Calculations on gaseous InH3(OH2) (name: aquatrihydridoindium) with PBE0-D3(BJ)//ωB97X-D3(BJ) (remark: not checked against measurements) yield a vertical ionization energy of 9.73 eV, an adiabatic ionization energy (the cation is in loosely held pieces) of 8.67 eV, an adiabatic electron affinity (the anion is in loosely held pieces) of 0.58 eV and an anion vertical detachment energy (the anion is in loosely held pieces) of 1.68 eV.
With B2GP-PLYP-D3(BJ)//ωB97X-D3(BJ), we obtain for gaseous Nb(vinyl)Cl4 (name: tetrachloro(vinyl)niobium) (remark: not checked against measurements) a vertical ionization energy of 10.19 eV, an adiabatic ionization energy (the cation is rearranged) of 8.56 eV, a vertical electron affinity of 2.30 eV, an adiabatic electron affinity of 2.71 eV and an anion vertical detachment energy of 2.92 eV.
Calculations on gaseous GaMe2Cl (name: chlorodimethylgallium) with PBE0-D3(BJ)//ωB97X-D3(BJ) yield a vertical ionization energy of 9.78 eV.
With r2SCAN-D4//ωB97X-D3(BJ), we obtain for gaseous GaCl3(py) (name: trichloro(pyridine)gallium) (remark: not checked against measurements) a vertical ionization energy of 9.75 eV, an adiabatic ionization energy of 9.49 eV, a vertical electron affinity of 0.94 eV, an adiabatic electron affinity of 1.46 eV and an anion vertical detachment energy of 1.75 eV.